DFT results

| formula | symmetry | system | theory | remark | result |
|---|---|---|---|---|---|
| CdSnSe₂ | #187 | in the CdSnS₂ lattice | r2SCAN+rVV10 | - | average DOS within approximately ±0.2 eV of the Fermi level 0.299 states/eV per atom |
| CoPtSi₂ | #4 | - | r²SCAN | - | average DOS within approximately ±0.2 eV of the Fermi level 0.372 states/eV per atom |
| ReSSe | - | two-dimensional (2D) nanosheet | LDA (VWN) | - | average DOS within approximately ±0.2 eV of the Fermi level 0.694 states/eV per atom |
| PbVGe₂ | #160 | in the PbSiGe₂ lattice | PBE | - | average DOS within approximately ±0.2 eV of the Fermi level 0.800 states/eV per atom; Fermi-surface average of v_F 3.128 10⁵ m/s; spin polarisation of the electronic states near the Fermi level 26.32 %; maximum local spin moment 2.438 μB |
| WAsI | #187 | - | rev-vdW-DF2 | - | average DOS within approximately ±0.2 eV of the Fermi level 0.867 states/eV per atom |
| TiCl₂ | - | two-dimensional (2D) nanosheet | LDA | - | average DOS within approximately ±0.2 eV of the Fermi level 0.595 states/eV per atom |
| SbI₂ | #139 | - | PBE+D3 | - | average DOS within approximately ±0.2 eV of the Fermi level 0.559 states/eV per atom; Fermi-surface average of v_F 5.209 10⁵ m/s |
| TiNbMoSi₆ | #3 | +2.4% (001) biaxial strain | WC | - | average DOS within approximately ±0.2 eV of the Fermi level 0.341 states/eV per atom; strain energy per atom 21.01 meV atom⁻¹; average in-plane stress (tensile positive) 9.627 GPa |
| EuGe2-type BaSi₂ | - | shear strain of +1.5% between the [11-20] and [0001] directions | WC | - | average DOS within approximately ±0.2 eV of the Fermi level 0.368 states/eV per atom; strain energy per atom 0.918 meV atom⁻¹; stress in shear 0.797 GPa |
| Nb₃WC₂ | #8 | under uniaxial strain of +1% in the [001] direction | SCAN | - | average DOS within approximately ±0.2 eV of the Fermi level 0.391 states/eV per atom |
| FeTi2S2Se2 | C2/m | at 20 GPa | revPBE | - | average DOS within approximately ±0.2 eV of the Fermi level 0.411 states/eV per atom |
| antiperovskite Sc3AlC | Pm-3m | - | PBE | - | average DOS within approximately ±0.2 eV of the Fermi level 0.197 states/eV per atom; shear modulus (VRH average) 84.77 GPa; Young's modulus (Voigt–Reuss–Hill average) 199.0 GPa; elastic stiffness constant C11 223.6 GPa; elastic stiffness constant C12 40.63 GPa; elastic stiffness constant C44 80.57 GPa |
| HfTiMo2C4 | C2/m | -2% uniaxial strain along [010] | PBE | - | average DOS within approximately ±0.2 eV of the Fermi level 0.295 states/eV per atom; strain energy per atom 6.485 meV atom⁻¹; uniaxial stress (+ tensile, − compressive) -9.919 GPa |
| Rh | #225 | - | LDA | - | average DOS within approximately ±0.2 eV of the Fermi level 1.326 states/eV per atom; Fermi-surface average of v_F 6.060 10⁵ m/s |
| KCdI3 | Pm-3m | at 2 GPa | PBEsol | - | average DOS within approximately ±0.2 eV of the Fermi level 0.281 states/eV per atom |
| Li₃Ag₃Sn₂ | #25 | +1% (001) biaxial strain | r²SCAN | - | average DOS within approximately ±0.2 eV of the Fermi level 0.253 states/eV per atom; strain energy per atom 1.016 meV atom⁻¹; average in-plane stress (tensile positive) 0.895 GPa |
| Ru3Ga | I4/mmm | - | PBEsol | - | average DOS within approximately ±0.2 eV of the Fermi level 1.175 states/eV per atom; Fermi-surface average of v_F 3.493 10⁵ m/s |
| In₃GaAsBi₃ | #25 | - | SCAN | - | average DOS within approximately ±0.2 eV of the Fermi level 0.109 states/eV per atom |
| InSe | #216 | - | LDA | - | average DOS within approximately ±0.2 eV of the Fermi level 0.593 states/eV per atom; Fermi-surface average of v_F 4.817 10⁵ m/s |
| TiFeCoCu | #99 | - | r²SCAN | doubtful | average DOS within approximately ±0.2 eV of the Fermi level 0.675 states/eV per atom; Fermi-surface average of v_F 2.459 10⁵ m/s; spin polarisation of the electronic states near the Fermi level -40.38 %; maximum local spin moment 2.438 μB |
| AuIn2 | Fm-3m | - | LDA | - | average DOS within approximately ±0.2 eV of the Fermi level 0.341 states/eV per atom; shear modulus (VRH average) 22.92 GPa; Young's modulus (Voigt–Reuss–Hill average) 62.70 GPa; elastic stiffness constant C11 104.0 GPa; elastic stiffness constant C12 66.33 GPa; elastic stiffness constant C44 26.13 GPa |
| Pt₂Ni₂Ga₃Al₃ | #6 | - | LDA (VWN) | - | average DOS within approximately ±0.2 eV of the Fermi level 0.226 states/eV per atom |
| CuGaS₂ | #166 | +3% (0001) biaxial strain | LDA | - | average DOS within approximately ±0.2 eV of the Fermi level 0.372 states/eV per atom; Fermi-surface average of v_F 4.277 10⁵ m/s; strain energy per atom 15.28 meV atom⁻¹; average in-plane stress (tensile positive) 5.175 GPa |
| TiPtIr₂Si₄ | #6 | - | PBE | - | average DOS within approximately ±0.2 eV of the Fermi level 0.422 states/eV per atom |